{"compound": "Ga1 In1 O4 Zn1", "space_group": "P2/m", "system": "Al–vacancy defect pair (Al_Ga–V_Zn), Ga and Zn ordered in rows, charge -2, atom: O with 1 Al at 1.76 Å, 1 Ga at 1.83 Å and 1 Zn at 2.14 Å, 1.8 Å from the defect", "method": "PBEsol ΔSCF on r²SCAN geometries", "remark": "such values missed their lab check", "O 1s binding energy shift with respect to the corresponding site in the pristine bulk [eV]": -1.45, "O 1s binding energy minus its site-averaged value in the defect-free lattice [eV]": -1.19}